{"compound": "amorphous organosilicate dielectric (SiCOH) averaging 0.67 methyl groups per silicon atom (simulated as Si27C18O45H54)", "system": "reaction Si-O + CH3OH → Si-OCH3 + H-O of one molecule with one Si-O bond, scission of a representative 1.62 Å bond, with 4 O around the attacked silicon and 2 Si subtending 145° at the leaving oxygen", "method": "r²SCAN+rVV10", "remark": "the glass is a bond-switching model", "zero-point vibrational energy correction for the pre-reactive complex with respect to the separated molecule and glass [eV]": 0.05, "transition-state ΔZPE with respect to the free molecule and the bare glass [eV]": -0.02, "ΔE_ZPE for the reaction (starting from the free gas and the empty glass) [eV]": 0.06}
{"compound": "BPSG with an atomic ratio B:P:Si = 3:2:14 (modeled as Si28B6P4O75)", "system": "reaction Si-O + H2 → Si-H + H-O of one molecule with one Si-O bond, for one 1.61 Å Si–O bond chosen for its low-energy transition state, attacked Si coordinated by 4 O, leaving O by 2 Si, Si–O–Si angle 149°", "method": "r²SCAN+rVV10", "remark": "the glass is a bond-switching model", "zero-point vibrational energy correction for the pre-reactive complex with respect to the separated molecule and glass [eV]": 0.12, "ΔE_ZPE for the reaction (starting from the free gas and the empty glass) [eV]": 0.26}
{"compound": "a-SiCN:H with 39 at.% H (modeled as Si36N22C28H54)", "system": "reaction Si-C + H2 → Si-H + H-C of one molecule with one Si-C bond, at a representative 1.89 Å Si–C bond, with the attacked Si coordinated by 1 N and 3 C, and the leaving C by 4 Si at 89°, 104° and 132° to that bond", "method": "r²SCAN+rVV10", "remark": "the glass is a bond-switching model", "zero-point vibrational energy correction for the pre-reactive complex with respect to the separated molecule and glass [eV]": 0.11, "transition-state ΔZPE with respect to the free molecule and the bare glass [eV]": 0.10, "ΔE_ZPE for the reaction (starting from the free gas and the empty glass) [eV]": 0.28}